{"formula": "SiH3SiH2 on δ-Ni2Si(100) in the b < a < c setting, Ni-terminated, precovered with PF3 (2.9 nm⁻²)", "case": "1.05 nm² cell", "xc": "RPBE//rev-vdW-DF2", "remark": "the same calculation in rev-vdW-DF2 missed its lab check on clean surfaces; the layer rearranges into a higher form than its reference, and a lower one may exist", "reaction energy of formation from gaseous SiH4 and gaseous H2 [eV]": -1.28}
{"formula": "Rh(C2H4)2 adsorbed on the Rh(100) surface", "xc": "optB88-vdW//rev-vdW-DF2", "remark": "the same calculation in rev-vdW-DF2 missed its lab check", "formation energy relative to Rh(s), CH4(g) and H2(g) [eV]": 2.56}
{"formula": "CH3CHI/Ru(0001) with 1.9 EtCp nm⁻² preadsorbed", "case": "1.59 nm² cell", "xc": "optB88-vdW//rev-vdW-DF2", "remark": "the same calculation in rev-vdW-DF2 missed its lab check on clean surfaces", "E_f [CH4(g)/HI(g)/H2(g) reference] [eV]": 2.02}
{"formula": "O vacancy near the interface of ZrO2/SiO2 on Si(001)", "case": "0.8 Å into the amorphous SiO2 from interface 3, the second interface of SiO2 with ZrO2, at a site bonded to 1 Si + 2 Zr, Fermi level at the VBM of Si, against O2 molecules", "xc": "HISS", "remark": "one site in one model; not checked against measurements", "E^f (q = +1) [eV]": 5.80, "E^f (q = -1) [eV]": 8.01}